Computed values

formula & symmetry & case & functional & remark & result \\
\hline
Sr in 10 nm of Ga18In18N36 & - & - & VASP (PBE+U) & - & level above the valence edge 0.7751 eV; log10 of the SRH lifetime -8.89 s; log10 of the internal quantum efficiency at 10 A/cm² -1.84 % \\
Si: the Si(001) surface with 1 P and 2 H added, and 2 Si removed, structure 139c81 & - & - & our DFT code (PBEsol) & - & energy from the start 0.49 eV \\
MgGaCl3 & R-3 & - & DFT-HSE06 & - & theoretical least direct gap 4.45 eV \\
BaMgPd(001) surface & #129 & - & DFT-r2SCAN & - & surface energy 0.22 J/m2 \\
OPbSc3(110) surface & #221 & - & DFT-r2SCAN & - & surface energy 1.00 J/m2 \\
EuHfP2(0001) surface & #166 & - & DFT-r2SCAN & - & energy of CH4's fragments side by side in r2SCAN -0.98 eV \\
AcI5Mg & #10 & - & r²SCAN+rVV10 & - & volume 42.3 Å³/atom \\
4H-SiC, doped with 10^20.7 cm⁻³ Al, grown at 2200 °C with anion share 0.5 and 10^−1 bar of hydrogen, annealed at 1200 °C & - & - & VASP (PBEsol with hybrid band edges) & hydrogen from H2 or its compound with the anion, whichever gives it the lower chemical potential; in holes, at the solubility limit & log10 of the doping limit per cm³ 17.60 \\
CrO5V & #8 & neutral oxygen vacancy defect (Va_{O}) & DFT-r2SCAN & - & change of the net moment by a vacancy 2 μB \\
Pt2Th & #227 & - & DFT-r2SCAN & - & density 17.41 g/cm³; energy above competing phases 272 meV/atom; cohesive energy 6.80 eV/atom; states at Fermi level 0.87 per eV per atom \\
InLaPd2(10-12) surface & #194 & - & DFT-r2SCAN & - & surface energy 1.04 J/m2 \\
Cd2Cl2S(0001) surface & #164 & - & r²SCAN+rVV10 & - & ionization energy 7.13 eV \\